| Crystal | System | Method | Remark | Result |
|---|---|---|---|---|
| Si–Cl bond scission in SiCl(OH)$_2$-Cl by F⁻(aq) | microsolvated by 3 extra waters, 1 mol/L etchant, associative route | ωB97M-V/SMD//B3LYP-D4 | this method missed its lab check; the change with temperature is unreliable | Gibbs energy barrier at 80 °C (largest rise from the reactants or any minimum reached first) 40.1 kJ/mol; log10 of the Eyring rate per bond in s⁻¹ (80 °C, 1 mol/L of etchant) 6.9 |
| the aqueous cleavage of the Ge-H bond of GeH3-H by HF | 3 further explicit waters, etchant at 1 mol/L, direct path with no adduct | ωB97M-V/SMD//B3LYP-D4 | this method missed its lab check; the change with temperature is unreliable; ωB97M-V's barriers for Ge and SiGe are far above those from measured etch rates | Gibbs energy barrier at 80 °C (largest rise from the reactants or any minimum reached first) 150.3 kJ/mol; log10 of the Eyring rate per bond in s⁻¹ (80 °C, 1 mol/L of etchant) -9.4 |
| aqueous Y(OH)$_2$(H$_2$O)-OY(OH)$_2$(H$_2$O) + OH⁻ reaction (Y–O cleavage, Y$_2$O$_3$ cluster model) | 3 additional explicit water molecules, 1 M etchant, hydrolysis | ωB97M-V/SMD//B3LYP-D4 | this method missed its lab check; the change with temperature is unreliable; the metal has fewer neighbors than in many solids, so may react far more easily than its film; the metal may hold too few waters; ωB97M-V's barriers on metals are below measured ones; forms with a further bridge, which can be much lower, were left out | Gibbs energy barrier at 80 °C (largest rise from the reactants or any minimum reached first) 38.3 kJ/mol; log10 of the Eyring rate per bond in s⁻¹ (80 °C, 1 mol/L of etchant) 7.2 |
| Si–N bond-breaking reaction between H$_3$PO$_4$ and Si(NH$_2$)F$_2$-NHSiH$_3$ (silicon nitride in the cluster approximation) under aqueous conditions | microsolvated by 3 extra waters, 1 mol/L etchant, associative route | ωB97M-V/SMD//B3LYP-D4 | this method missed its lab check; the change with temperature is unreliable; probably overstates the barrier, as another protonated group would leave first; ωB97M-V's Si-N barriers are far below those from measured etch rates | Gibbs energy barrier at 80 °C (largest rise from the reactants or any minimum reached first) 47.1 kJ/mol; log10 of the Eyring rate per bond in s⁻¹ (80 °C, 1 mol/L of etchant) 5.9; Gibbs energy barrier at 160 °C (largest rise from the reactants or any minimum reached first) 63.5 kJ/mol; log10 of the Eyring rate per bond in s⁻¹ (160 °C, 1 mol/L of etchant) 5.3 |
| Ge–Si bond oxidation in Ge(GeH$_3$)$_2$(OH)-SiH$_3$ (SiGe cluster model) by aqueous H$_2$O$_2$ | extra explicit H2O: 3, etchant: 1 mol/L, reaction type: multistep oxidation | ωB97M-V/SMD//B3LYP-D4 | this method missed its lab check; the change with temperature is unreliable; ωB97M-V's barriers for Ge and SiGe are far above those from measured etch rates | Gibbs energy barrier at 80 °C (largest rise from the reactants or any minimum reached first) 106.3 kJ/mol; log10 of the Eyring rate per bond in s⁻¹ (80 °C, 1 mol/L of etchant) -2.9 |
| aqueous cleavage of the Si-H bond of SiH(SiH3)2-H (a cluster model of silicon) by two HF | 1 M pre-complexed etchant, +3 explicit H2O, associative route | ωB97M-V/SMD//B3LYP-D4 | this method missed its lab check; the change with temperature is unreliable | Gibbs energy barrier at 80 °C (largest rise from the reactants or any minimum reached first) 102.9 kJ/mol; log10 of the Eyring rate per bond in s⁻¹ (80 °C, 1 mol/L of preassociated etchant) -2.4 |
| the aqueous cleavage of the Si-N bond of SiF3-N(SiH3)2 (a cluster model of silicon nitride) by H2F3⁻ | 3 further explicit waters, etchant at 1 mol/L, associative path | ωB97M-V/SMD//B3LYP-D4 | this method missed its lab check; the change with temperature is unreliable; ωB97M-V's Si-N barriers are far below those from measured etch rates | Gibbs energy barrier at 80 °C (largest rise from the reactants or any minimum reached first) 36.8 kJ/mol; log10 of the Eyring rate per bond in s⁻¹ (80 °C, 1 mol/L of etchant) 7.4 |
| aqueous cleavage of the Si-O bond of Si(OH)3-OCH3 (a cluster model of deposited SiO2) by HF with H3O⁺ | 1 M pre-complexed etchant, +3 explicit H2O, associative route | ωB97M-V/SMD//B3LYP-D4 | this method missed its lab check; the change with temperature is unreliable | Gibbs energy barrier at 80 °C (largest rise from the reactants or any minimum reached first) 67.1 kJ/mol; log10 of the Eyring rate per bond in s⁻¹ (80 °C, 1 mol/L of preassociated etchant) 2.9 |
| wet-etch step in which HF in water breaks the Al-O bond of the Al$_2$O$_3$ cluster model Al(OH)F(H$_2$O)-OAl(OH)$_2$(H$_2$O) | microsolvated by 3 extra waters, 1 mol/L etchant, metal binds the entering ligand first | ωB97M-V/SMD//B3LYP-D4 | this method missed its lab check; the change with temperature is unreliable; the metal has fewer neighbors than in many solids, so may react far more easily than its film; the metal may hold too few waters; ωB97M-V's barriers on metals are below measured ones; forms with a further bridge, which can be much lower, were left out | Gibbs energy barrier at 80 °C (largest rise from the reactants or any minimum reached first) 62.3 kJ/mol; log10 of the Eyring rate per bond in s⁻¹ (80 °C, 1 mol/L of etchant) 3.7 |
| the aqueous cleavage of the In-P bond of In(OH)2(H2O)-PH2 (a cluster model of InP) by water | no further explicit waters, etchant at 1 mol/L, hydrolysis | ωB97M-V/SMD//B3LYP-D4 | this method missed its lab check; the change with temperature is unreliable; a lower path may exist; the metal has fewer neighbors than in many solids, so may react far more easily than its film; the metal may hold too few waters; ωB97M-V's barriers on metals are below measured ones | Gibbs energy barrier at 80 °C (largest rise from the reactants or any minimum reached first) 138.5 kJ/mol; log10 of the Eyring rate per bond in s⁻¹ (80 °C, in pure water) -7.6; Gibbs energy barrier at 160 °C (largest rise from the reactants or any minimum reached first) 146.1 kJ/mol; log10 of the Eyring rate per bond in s⁻¹ (160 °C, in pure water) -4.7 |
| aqueous Y-O scission with F⁻ as the etching species (Y(OH)$_2$(H$_2$O)-OY(OH)$_2$(H$_2$O) cluster for Y$_2$O$_3$) | microsolvated by 3 extra waters, 1 mol/L etchant, metal binds the entering ligand first | ωB97M-V/SMD//B3LYP-D4 | this method missed its lab check; the change with temperature is unreliable; the metal has fewer neighbors than in many solids, so may react far more easily than its film; the metal may hold too few waters; ωB97M-V's barriers on metals are below measured ones; forms with a further bridge, which can be much lower, were left out | Gibbs energy barrier at 80 °C (largest rise from the reactants or any minimum reached first) 72.5 kJ/mol; log10 of the Eyring rate per bond in s⁻¹ (80 °C, 1 mol/L of etchant) 2.1 |
| the aqueous cleavage of the Si-N bond of Si(NHSiH3)3-NH2 (a cluster model of silicon nitride) by water (helped by F⁻) | 3 further explicit waters, etchant at 1 mol/L, associative path | ωB97M-V/SMD//B3LYP-D4 | this method missed its lab check; the change with temperature is unreliable; ωB97M-V's Si-N barriers are far below those from measured etch rates | Gibbs energy barrier at 80 °C (largest rise from the reactants or any minimum reached first) 116.3 kJ/mol; log10 of the Eyring rate per bond in s⁻¹ (80 °C, 1 mol/L of etchant) -4.3 |
| cleavage of the Si–O bond in Si(CH$_3$)$_3$-OH, a molecular model of low-k organosilicate glass, by the HF$_2$⁻ ion in water | direct reaction in 1 M etchant without forming an adduct, 3 extra explicit solvent waters | ωB97M-V/SMD//B3LYP-D4 | this method missed its lab check; the change with temperature is unreliable | Gibbs energy barrier at 80 °C (largest rise from the reactants or any minimum reached first) 86.5 kJ/mol; log10 of the Eyring rate per bond in s⁻¹ (80 °C, 1 mol/L of etchant) 0.1 |
| aqueous reaction Hf(OH)$_3$-OSi(OH)$_3$ + F⁻ (Hf–O cleavage, Hf silicate cluster model) | microsolvated by 3 extra waters, 1 mol/L etchant, metal binds the entering ligand first | ωB97M-V/SMD//B3LYP-D4 | this method missed its lab check; the change with temperature is unreliable; the metal has fewer neighbors than in many solids, so may react far more easily than its film; the metal may hold too few waters; ωB97M-V's barriers on metals are below measured ones; forms with a further bridge, which can be much lower, were left out | Gibbs energy barrier at 80 °C (largest rise from the reactants or any minimum reached first) 54.6 kJ/mol; log10 of the Eyring rate per bond in s⁻¹ (80 °C, 1 mol/L of etchant) 4.8 |
| reaction of water with Si(OH)$_3$–CH$_2$SiH$_3$ (model compound for SiC or SiCO) that cleaves the Si–C linkage in aqueous solution | 1 further explicit water, in pure water, direct path with no adduct | ωB97M-V/SMD//B3LYP-D4 | this method missed its lab check; the change with temperature is unreliable | Gibbs energy barrier at 80 °C (largest rise from the reactants or any minimum reached first) 203.7 kJ/mol; log10 of the Eyring rate per bond in s⁻¹ (80 °C, in pure water) -17.3; Gibbs energy barrier at 160 °C (largest rise from the reactants or any minimum reached first) 215.3 kJ/mol; log10 of the Eyring rate per bond in s⁻¹ (160 °C, in pure water) -13.0 |
| aqueous Ge-Si scission with F⁻ as the etching species (Ge(SiH$_3$)(OH)$_2$-SiH$_3$ cluster for SiGe) | 1 further explicit water, etchant at 1 mol/L, associative path | ωB97M-V/SMD//B3LYP-D4 | this method missed its lab check; the change with temperature is unreliable; with so few waters the separated reactants lie too high, so the etchant seems too reactive; ωB97M-V's barriers for Ge and SiGe are far above those from measured etch rates | Gibbs energy barrier at 80 °C (largest rise from the reactants or any minimum reached first) 94.3 kJ/mol; log10 of the Eyring rate per bond in s⁻¹ (80 °C, 1 mol/L of etchant) -1.1 |
| wet chemical oxidation of the Si-Si bond in silicon (cluster model SiH$_2$(OH)-SiH$_2$SiH$_3$) by aqueous HO$_2$⁻ | extra explicit H2O: 3, etchant: 1 mol/L, reaction type: multistep oxidation | ωB97M-V/SMD//B3LYP-D4 | this method missed its lab check; the change with temperature is unreliable | Gibbs energy barrier at 80 °C (largest rise from the reactants or any minimum reached first) 26.6 kJ/mol; log10 of the Eyring rate per bond in s⁻¹ (80 °C, 1 mol/L of etchant) 8.9 |
| breaking of the Ga-O bond in a cluster model of Ga$_2$O$_3$, GaF$_2$(H$_2$O)-OGa(OH)$_2$(H$_2$O), by HF with H$_3$O⁺ participation in the aqueous phase | 1 M pre-complexed etchant, +3 explicit H2O, new metal-ligand bond forms first | ωB97M-V/SMD//B3LYP-D4 | this method missed its lab check; the change with temperature is unreliable; the metal has fewer neighbors than in many solids, so may react far more easily than its film; the metal may hold too few waters; ωB97M-V's barriers on metals are below measured ones; forms with a further bridge, which can be much lower, were left out | Gibbs energy barrier at 80 °C (largest rise from the reactants or any minimum reached first) 40.3 kJ/mol; log10 of the Eyring rate per bond in s⁻¹ (80 °C, 1 mol/L of preassociated etchant) 6.9 |
| the aqueous cleavage of the As-O bond of As(OH)2-OAs(OH)2 (a cluster model of the native oxide of a III-V compound of As) by HF | 3 further explicit waters, etchant at 1 mol/L, direct path with no adduct | ωB97M-V/SMD//B3LYP-D4 | this method missed its lab check; the change with temperature is unreliable | Gibbs energy barrier at 80 °C (largest rise from the reactants or any minimum reached first) 85.1 kJ/mol; log10 of the Eyring rate per bond in s⁻¹ (80 °C, 1 mol/L of etchant) 0.3 |
| Si-N scission by HF with H$_3$O⁺ (aqueous, H-rich nitride or polysilazane cluster model SiH$_2$(NH$_2$)-NHSiH$_3$) | 1 M pre-complexed etchant, +3 explicit H2O, associative route | ωB97M-V/SMD//B3LYP-D4 | this method missed its lab check; the change with temperature is unreliable; probably overstates the barrier, as another protonated group would leave first; ωB97M-V's Si-N barriers are far below those from measured etch rates | Gibbs energy barrier at 80 °C (largest rise from the reactants or any minimum reached first) 19.9 kJ/mol; log10 of the Eyring rate per bond in s⁻¹ (80 °C, 1 mol/L of preassociated etchant) 9.9 |
| hydrolytic scission by liquid water of the phosphorus–oxygen bond in PO(OH)$_2$-OSi(OH)$_3$ (a cluster representing phosphorus-doped silica glass) | extra explicit H2O: 3, medium: pure water, mechanism: associative | ωB97M-V/SMD//B3LYP-D4 | this method missed its lab check; the change with temperature is unreliable | Gibbs energy barrier at 80 °C (largest rise from the reactants or any minimum reached first) 139.2 kJ/mol; log10 of the Eyring rate per bond in s⁻¹ (80 °C, in pure water) -7.7; Gibbs energy barrier at 160 °C (largest rise from the reactants or any minimum reached first) 141.7 kJ/mol; log10 of the Eyring rate per bond in s⁻¹ (160 °C, in pure water) -4.1 |
| the aqueous oxidation of the Si-Si bond of Si(OH)3-SiH3 (a cluster model of silicon) by HO2⁻ | 2 further explicit waters, etchant at 1 mol/L, multistep oxidation | ωB97M-V/SMD//B3LYP-D4 | this method missed its lab check; the change with temperature is unreliable | Gibbs energy barrier at 80 °C (largest rise from the reactants or any minimum reached first) 33.3 kJ/mol; log10 of the Eyring rate per bond in s⁻¹ (80 °C, 1 mol/L of etchant) 7.9 |
| the aqueous cleavage of the Ga-N bond of Ga(OH)2(H2O)-NHGa(OH)2(H2O) (a cluster model of GaN) by OH⁻ | 3 further explicit waters, etchant at 1 mol/L, hydrolysis | ωB97M-V/SMD//B3LYP-D4 | this method missed its lab check; the change with temperature is unreliable; the metal has fewer neighbors than in many solids, so may react far more easily than its film; the metal may hold too few waters; ωB97M-V's barriers on metals are below measured ones; forms with a further bridge, which can be much lower, were left out | Gibbs energy barrier at 80 °C (largest rise from the reactants or any minimum reached first) 63.3 kJ/mol; log10 of the Eyring rate per bond in s⁻¹ (80 °C, 1 mol/L of etchant) 3.5 |
| Ge(SiH$_3$)F$_2$-H + HO$_2$⁻ reaction (Ge-H oxidation in water, cluster model of SiGe) | extra explicit H2O: 3, etchant: 1 mol/L, reaction type: multistep oxidation | ωB97M-V/SMD//B3LYP-D4 | this method missed its lab check; the change with temperature is unreliable; probably too high, as this functional overestimates saddles with a long O-O bond; ωB97M-V's barriers for Ge and SiGe are far above those from measured etch rates | Gibbs energy barrier at 80 °C (largest rise from the reactants or any minimum reached first, even off the path) 125.3 kJ/mol; log10 of the Eyring rate per bond in s⁻¹ (80 °C, 1 mol/L of etchant) -5.7 |
| the aqueous cleavage of the Ge-O bond of GeCl2(OH)-OGeH3 (a cluster model of GeO2) by HCl | 3 further explicit waters, etchant at 1 mol/L, its parts already together, associative path | ωB97M-V/SMD//B3LYP-D4 | this method missed its lab check; the change with temperature is unreliable | Gibbs energy barrier at 80 °C (largest rise from the reactants or any minimum reached first) 47.5 kJ/mol; log10 of the Eyring rate per bond in s⁻¹ (80 °C, 1 mol/L of preassociated etchant) 5.8 |
| Ge–Ge bond cleavage by water in the Ge cluster model GeH$_2$(OH)-GeH$_3$ in the aqueous phase | microsolvated by 3 additional waters, in pure water, direct adduct-free channel | ωB97M-V/SMD//B3LYP-D4 | this method missed its lab check; the change with temperature is unreliable; ωB97M-V's barriers for Ge and SiGe are far above those from measured etch rates | Gibbs energy barrier at 80 °C (largest rise from the reactants or any minimum reached first) 155.0 kJ/mol; log10 of the Eyring rate per bond in s⁻¹ (80 °C, in pure water) -10.1; Gibbs energy barrier at 160 °C (largest rise from the reactants or any minimum reached first) 167.4 kJ/mol; log10 of the Eyring rate per bond in s⁻¹ (160 °C, in pure water) -7.2 |
| aqueous reaction of water with the SiGe model cluster GeHF$_2$-SiH$_3$ that breaks the Ge–Si bond | extra explicit H2O: 3, medium: pure water, mechanism: associative | ωB97M-V/SMD//B3LYP-D4 | this method missed its lab check; the change with temperature is unreliable; ωB97M-V's barriers for Ge and SiGe are far above those from measured etch rates | Gibbs energy barrier at 80 °C (largest rise from the reactants or any minimum reached first) 174.0 kJ/mol; log10 of the Eyring rate per bond in s⁻¹ (80 °C, in pure water) -12.9; Gibbs energy barrier at 160 °C (largest rise from the reactants or any minimum reached first) 186.1 kJ/mol; log10 of the Eyring rate per bond in s⁻¹ (160 °C, in pure water) -9.5 |
| aqueous cleavage of the Ga-O bond of [Ga(OH)3-OSi(OH)3]⁻ (a cluster model of a silicate of Ga) by H2O2 (keeping its O-O bond) | microsolvated by 3 extra waters, 1 mol/L etchant, metal binds the entering ligand first | ωB97M-V/SMD//B3LYP-D4 | this method missed its lab check; the change with temperature is unreliable; the metal has fewer neighbors than in many solids, so may react far more easily than its film; the metal may hold too few waters; ωB97M-V's barriers on metals are below measured ones; forms with a further bridge, which can be much lower, were left out | Gibbs energy barrier at 80 °C (largest rise from the reactants or any minimum reached first) 79.9 kJ/mol; log10 of the Eyring rate per bond in s⁻¹ (80 °C, 1 mol/L of etchant) 1.0 |
| the aqueous cleavage of the Si-N bond of Si(NHSiH3)3-NH2 (a cluster model of silicon nitride) by HF | 3 further explicit waters, etchant at 1 mol/L, associative path | ωB97M-V/SMD//B3LYP-D4 | this method missed its lab check; the change with temperature is unreliable; ωB97M-V's Si-N barriers are far below those from measured etch rates | Gibbs energy barrier at 80 °C (largest rise from the reactants or any minimum reached first) 26.4 kJ/mol; log10 of the Eyring rate per bond in s⁻¹ (80 °C, 1 mol/L of etchant) 9.0 |
| Ge–N bond cleavage in Ge(OH)$_3$-NH$_2$ (a cluster model of an oxidized germanium nitride surface) by HF in aqueous solution | microsolvated by 3 extra waters, 1 mol/L etchant, associative route | ωB97M-V/SMD//B3LYP-D4 | this method missed its lab check; the change with temperature is unreliable; a structure keeps a stray imaginary mode | Gibbs energy barrier at 80 °C (largest rise from the reactants or any minimum reached first) 34.4 kJ/mol; log10 of the Eyring rate per bond in s⁻¹ (80 °C, 1 mol/L of etchant) 7.8 |
| aqueous cleavage of the In-O bond of In(OH)2(H2O)-OGa(OH)2(H2O) (a cluster model of an oxide of In, Ga, Zn or Sn, such as IGZO or ITO) by F⁻ | microsolvated by 3 extra waters, 1 mol/L etchant, metal binds the entering ligand first | ωB97M-V/SMD//B3LYP-D4 | this method missed its lab check; the change with temperature is unreliable; the metal has fewer neighbors than in many solids, so may react far more easily than its film; the metal may hold too few waters; ωB97M-V's barriers on metals are below measured ones; forms with a further bridge, which can be much lower, were left out | Gibbs energy barrier at 80 °C (largest rise from the reactants or any minimum reached first) 30.7 kJ/mol; log10 of the Eyring rate per bond in s⁻¹ (80 °C, 1 mol/L of etchant) 8.3 |
| aqueous cleavage of the Si-Si bond of SiH2(OH)-SiH2PH2 (a cluster model of phosphorus-doped silicon) by OH⁻ | microsolvated by 3 extra waters, 1 mol/L etchant, associative route | ωB97M-V/SMD//B3LYP-D4 | this method missed its lab check; the change with temperature is unreliable | Gibbs energy barrier at 80 °C (largest rise from the reactants or any minimum reached first) 54.5 kJ/mol; log10 of the Eyring rate per bond in s⁻¹ (80 °C, 1 mol/L of etchant) 4.8 |